Crystal & Space group & Functional & Spectral reflectance R(λ) at 450 nm [%] & Spectral reflectance R(λ) at 550 nm [%] & Spectral reflectance R(λ) at 633 nm [%] & Spectral reflectance R(λ) at 650 nm [%] \\
\hline
orthorhombic MgZr₂Ir₂ & #71 & r2SCAN & 48 & 41 & 47 & 48 \\
tetragonal PdCu₂Al₄ & #139 & r2SCAN & 63 & 63 & 59 & 58 \\
BaLa2Ag3 & P4/mmm & r2SCAN & 41 & 49 & 46 & 45 \\
tetragonal V₂CuSb₃ & #115 & r2SCAN & 54 & 52 & 49 & 49 \\
orthorhombic AuSb & #63 & r2SCAN+rVV10 & 65 & 66 & 68 & 68 \\
triclinic Cu₃Ag & #2 & r2SCAN & 56 & 67 & 75 & 79 \\
orthorhombic TiZn₄ & #74 & r2SCAN & 42 & 48 & 53 & 53 \\
hexagonal Y₅MgAl₃ & #193 & r2SCAN & 44 & 47 & 48 & 50 \\
rhombohedral BaAgAuIn & #160 & r2SCAN & 36 & 56 & 63 & 64 \\
tetragonal CsMn₂P₂ & #139 & r2SCAN & 26 & 26 & 36 & 36 \\
CaMgRhGe2 & I-4m2 & r2SCAN & 45 & 39 & 40 & 41 \\
rhombohedral BaIn₂As₂ & #166 & r2SCAN+rVV10 & 45 & 42 & 41 & 40 \\
ZrRuC & P-62m & r2SCAN & 50 & 52 & 49 & 49 \\
tetragonal ordered La₂Mg₀.₅Zn₀.₅ & #123 & r2SCAN & 63 & 66 & 64 & 63 \\
monoclinic Ba₄AsSBr₂ & #10 & r2SCAN+rVV10 & 15 & 16 & 12 & 11 \\
monoclinic SrMg₃Ag₉ & #12 & r2SCAN & 83 & 85 & 86 & 86 \\